First-principles data

compound & space group & case & theory & remark & result & observed \\
\hline
C3H12AlN & #160 & - & LDA & - & calculated bandgap 5.04 eV & - \\
AlCr3N2 & #194 & on the lattice of Ti3AlN2 & r²SCAN & - & single-crystal elastic constant C13 -3.18 GPa; single-crystal elastic constant C33 209.6 GPa; single-crystal elastic constant C44 89.93 GPa; largest local magnetic moment (spin contribution) 2.706 Bohr magnetons; Poisson's ratio (Voigt–Reuss–Hill average) 0.056; speed of sound (longitudinal, polycrystalline) 6.695 km s⁻¹ & - \\
BiGa4P3 & #121 & - & GGA-PBEsol & - & volume per atom 22.5 Å³/atom & - \\
PtRhV4 & #216 & - & GGA-PBEsol & - & D(E) averaged from about 0.2 eV below to about 0.2 eV above E_F 0.920 states/eV per atom & - \\
Cd2Mg3S4Se2Zn & #1 & - & GW (G0W0 from r2SCAN) & - & calculated lowest direct bandgap 3.680 eV & - \\
HfSiZr & #139 & - & WC & - & D(E) averaged from about 0.2 eV below to about 0.2 eV above E_F 0.595 states/eV per atom & - \\
Ge2H4O2SSe & #7 & at 3 GPa & RS-DDH & - & calculated bandgap 3.87 eV & - \\
ST12 carbon & - & - & r²SCAN & - & single-crystal elastic constant C33 922.3 GPa; single-crystal elastic constant C44 488.2 GPa; Poisson's ratio (Voigt–Reuss–Hill average) 0.062; calculated Vickers hardness (empirical relation) 76.87 GPa; speed of sound (longitudinal, polycrystalline) 17.54 km s⁻¹; speed of sound (shear waves, polycrystal) 11.98 km s⁻¹ & C (diamond, Fd-3m): Poisson's ratio = 0.07 (indenter), Knoop hardness = 7000 kgf/mm² (298 K), longitudinal speed of sound = 18.2 km/s (298 K), transverse speed of sound = 12.8 km/s \\
Cr5Ir & #123 & - & GGA-PBEsol & - & net magnetic moment μ 0.04 μ_B/atom & - \\
Cu2PdZn2 & #166 & - & r2SCAN+D3(BJ) & - & calculated bandgap 0.00 eV & - \\
CdZn2SeTe2 & P3m1 & +1.5% uniaxial strain along [11-20] & r²SCAN & - & volume per atom 28.9 Å³/atom & - \\
Si7C & Pm & at 2.5 GPa & r²SCAN & - & cell parameter a 5.995 Å; b-axis length 3.592 Å; c lattice constant 6.288 Å; density ρ 2.558 g/cm³; average distance from each atom to its closest neighbor 2.122 Å; shortest center-to-vertex distance in the C coordination polyhedron 1.931 Å & - \\
CoPtSi2 & #4 & - & LAK & - & D(E) averaged from about 0.2 eV below to about 0.2 eV above E_F 0.366 states/eV per atom & - \\
Nb2Ni5Pd5 & #47 & - & WC & - & D(E) averaged from about 0.4 eV below to about 0.4 eV above E_F 0.840 states/eV per atom & - \\
CoFe2 & #164 & +2.4% biaxial strain in the (0001) plane & r²SCAN & - & D(E) averaged from about 0.2 eV below to about 0.2 eV above E_F 0.386 states/eV per atom; mean Fermi speed 6.137 10⁵ m/s; spin polarization ratio near the Fermi energy -33.72 %; largest local magnetic moment (spin contribution) 2.888 Bohr magnetons; μ_orb of the most magnetic element 0.057 Bohr magnetons; strain-induced change in total energy 16.59 meV/atom & - \\
InB2NAs2 & P3m1 & - & HSE06 & - & D(E) averaged from about 0.4 eV below to about 0.4 eV above E_F 0.143 states/eV per atom & - \\
AgCoCu2Al6 & P3m1 & - & mBEEF & doubtful: it includes the strain energy of another functional's geometry & E_f -0.31 eV per atom & - \\
ScPd6Sb & P4/mmm & +2.4% biaxial strain in the (100) plane, other dimensions held & SevenNet-l3i5 (machine-learned potential) & - & strain-induced change in total energy 19.09 meV/atom; mean in-plane normal stress in the tension-positive convention 7.234 GPa & - \\
Al4Co5NiTi2 & #139 & - & OFR2 & - & calculated bandgap 0.00 eV & - \\
Ni3Pt7 & #12 & spins ferromagnetic & r²SCAN & - & volume per atom 14.1 Å³/atom & - \\
C4O2S4 & #14 & - & HSE06+D3 & - & shortest center-to-vertex distance in the O coordination polyhedron 1.210 Å; distance from oxygen to the furthest atom in its first coordination sphere 1.210 Å & - \\
TiRh & P4/mmm & -1.5% uniaxial strain along [001] & LDA & - & mean Fermi speed 3.528 10⁵ m/s; strain-induced change in total energy 1.441 meV/atom; axial stress under uniaxial loading (tensile positive) -2.164 GPa & - \\
K3O4Sb & #218 & -3% biaxial strain in the (001) plane & TPSSh & - & calculated bandgap 4.08 eV & - \\
Hf2Hg3Rh & #99 & - & LDA & - & power reflection coefficient at 589 nm 53.27 %; refractive index n (λ = 589 nm) 3.574; imaginary part of the refractive index at 589 nm 3.110; refractive index n (λ = 193 nm) 1.174; imaginary part of the refractive index at 193 nm 1.944 & - \\
O8PbSrZr3 & #8 & - & LDA & doubtful & hole effective mass m_h* harmonically averaged over directions 1.338 mₑ & - \\
PdPt2Ta & #59 & -1.6% biaxial strain in the (001) plane & GGA-PBEsol & - & volume per atom 14.9 Å³/atom & - \\
BaVO3 & Pm-3m & - & WC & doubtful & largest local magnetic moment (spin contribution) 0.011 Bohr magnetons & - \\
CoTa7 & #200 & - & r²SCAN & - & calculated bandgap 0.00 eV & - \\
Hf6MoSi & #200 & - & PET-OMAD-S (machine-learned potential) & - & isotropic shear modulus μ (Hill approximation) 32.60 GPa; Hill-averaged Young's modulus 89.47 GPa; single-crystal elastic constant C11 181.7 GPa; single-crystal elastic constant C12 84.44 GPa; single-crystal elastic constant C44 24.81 GPa; Poisson's ratio (Voigt–Reuss–Hill average) 0.372 & - \\
As4HgMg4Zn & #156 & -4.5% uniaxial strain along [0001], other dimensions held & r²SCAN & - & onset of the high-absorption region (α ≥ 10/μm) 1.769 eV; power reflection coefficient at 589 nm 40.70 %; refractive index n (λ = 589 nm) 4.251; imaginary part of the refractive index at 589 nm 1.050; refractive index n (λ = 193 nm) 1.199; imaginary part of the refractive index at 193 nm 2.629 & - \\
CuPPt5 & #123 & +1.2% uniaxial strain along [100] & r²SCAN & - & D(E) averaged from about 0.2 eV below to about 0.2 eV above E_F 0.741 states/eV per atom; strain-induced change in total energy 0.840 meV/atom; axial stress under uniaxial loading (tensile positive) 1.622 GPa & - \\
AgPdSr2 & #11 & - & r²SCAN & - & volume per atom 29.4 Å³/atom & - \\